Q: What does GGA-PBEsol give for Bi3Y3La3TeSe2 (Cm)?
A: The bulk modulus is 64 GPa.

Task: estimate the OFR2 result for InPd3 (Pm-3m) ((111) plane strained biaxially by -0.75%).
Answer: volume 15.6 Å³ per atom

Task: estimate the OFR2 result for Mo3Nb5 (P4/mmm) (+2% biaxial strain parallel to (100), zero out-of-plane strain).
Answer: density of states within about 0.2 eV of the Fermi level 0.885 states/eV per atom

Q: What does HSE give for SnPt2La (R-3m) (remark: doubtful: it includes the strain energy of another functional's geometry)?
A: The formation energy is -1.06 eV per atom.

Task: estimate the r²SCAN result for PtB3 (P-6m2).
Answer: resistivity times mean free path, ρλ (in the basal plane) 12.53 10⁻¹⁶ Ω m² and resistivity times mean free path, ρλ (along c) 5.878 10⁻¹⁶ Ω m²

Task: estimate the PET-OMat-S (machine-learned potential) result for quaternary Heusler CrFeCoGa (F-43m).
Answer: bulk modulus 148 GPa

Task: estimate the HSE result for PdFe3B2 (Fmm2).
Answer: density of states within about 0.2 eV of the Fermi level 0.291 states/eV per atom, spin polarisation near the Fermi level -12.28 % and largest spin moment on one atom 3.187 μB

Task: estimate the MACE-MPA-0 (machine-learned potential) result for Sn7Ge4Si (P3m1) ((0001) plane strained biaxially by +1.6%).
Answer: energy relative to the unstrained cell 3.496 meV/atom and mean in-plane stress, positive in tension 1.140 GPa